First-principles data

Calculations on e + SOF → O + SF+ + 2e (dissociative ionization, gas phase) with CCSD(T)//ωB97X-D3(BJ) (remark: not checked against measurements) yield a thermochemical threshold E_th(0 K) of 15.41 eV.
With PBE0-D3(BJ)//ωB97X-D3(BJ), we obtain for the gas-phase dissociative ionization e⁻ + SiMe2(OSiH3) → SiMe2 + SiH3O⁺ (rearranged) + 2 e⁻ (remark: not checked against measurements) a thermochemical threshold E_th(0 K) of 10.85 eV.
With r2SCAN-D4//ωB97X-D3(BJ), we obtain for the gas-phase dissociative electron attachment e⁻ + ZrCl4(NMe3) → ZrCl4⁻ + NMe3 (remark: not checked against measurements) a thermochemical threshold E_th(0 K) of -0.57 eV.
Calculations on F⁻ formation from gaseous CHF2CF2CH2F by electron-induced ion-pair dissociation, leaving a rearranged CHF2CF2CH2⁺ fragment (parent molecule: 1,1,2,2,3-pentafluoropropane) with B2GP-PLYP-D3(BJ)//ωB97X-D3(BJ) (remark: not checked against measurements) yield a thermochemical threshold E_th(0 K) of 9.18 eV.